DFT results

| formula | space group | functional | permittivity at 633 nm (ε1) | permittivity at 633 nm (ε2) |
|---|---|---|---|---|
| BaB2C2 | P4/mbm | DFT (r2SCAN) | 3.3 | 4.5 |
| Ag5Zn2Sn | Immm | DFT (r2SCAN) | -23 | 17 |
| orthorhombic Sr<sub>2</sub>AgSn<sub>3</sub> | Pmm2, No. 25 | DFT (r2SCAN) | 6.0 | 20 |
| tetragonal YIn<sub>2</sub>Al | P4/mmm, No. 123 | DFT (r2SCAN) | -10 | 37 |
| cubic Rb<sub>4</sub>CePa<sub>3</sub>S<sub>12</sub> | Im-3m, No. 229 | r²SCAN+rVV10 | 8.1 | 2.8 |
| LiLa2Ni4Si3 | P-4m2 | DFT (r2SCAN) | -2.9 | 17 |
| monoclinic BaSrCaAu<sub>2</sub> | C2/m, No. 12 | DFT (r2SCAN) | -9.1 | 8.3 |
| YAu | Cmcm | DFT (r2SCAN) | -9.2 | 13 |
| Heusler UNi<sub>2</sub>Sn | - | DFT (r2SCAN) | 2.9 | 18 |
| hexagonal Y<sub>2</sub>MgC | P6<sub>3</sub>/mmc, No. 194 | DFT (r2SCAN) | 0.52 | 12 |
| orthorhombic La<sub>3</sub>CuZn<sub>3</sub> | Imm2, No. 44 | DFT (r2SCAN) | -12 | 16 |
| tetragonal LaMg<sub>2</sub>Ir<sub>2</sub> | I4/mmm, No. 139 | DFT (r2SCAN) | 5.4 | 26 |
| Nb14MoIr | P4/mmm | DFT (r2SCAN) | -5.4 | 27 |
| tetragonal Ag<sub>4</sub>AuZn<sub>5</sub> | P4/mmm, No. 123 | DFT (r2SCAN) | -12 | 3.7 |
| hexagonal CrCoAs | P-62m, No. 189 | DFT (r2SCAN) | 12 | 21 |
| orthorhombic BaInGa<sub>2</sub>Ge | Imm2, No. 44 | DFT (r2SCAN) | 1.9 | 28 |
| tetragonal SrPdCuSb<sub>2</sub> | P4/nmm, No. 129 | DFT (r2SCAN) | -4.9 | 7.1 |
| orthorhombic Mg<sub>4</sub>AgIn<sub>2</sub> | Cmmm, No. 65 | DFT (r2SCAN) | -18 | 22 |
| tetragonal Mn<sub>3</sub>Ni<sub>4</sub>Ga | I4/mmm, No. 139 | DFT (r2SCAN) | -0.26 | 15 |
| tetragonal Nb<sub>2</sub>CuSn | P4/mmm, No. 123 | DFT (r2SCAN) | 0.32 | 17 |
| tetragonal Pt<sub>3</sub>CuZn<sub>2</sub> | P4/mmm, No. 123 | DFT (r2SCAN) | -4.4 | 17 |
| Hf4AlP | I422 | DFT (r2SCAN) | 5.9 | 18 |
| hexagonal Y<sub>3</sub>Mg<sub>3</sub>PdCuGa | P-6, No. 174 | DFT (r2SCAN) | -3.3 | 20 |
| monoclinic Sr<sub>3</sub>AlSi<sub>3</sub> | C2/m, No. 12 | DFT (r2SCAN) | 11 | 14 |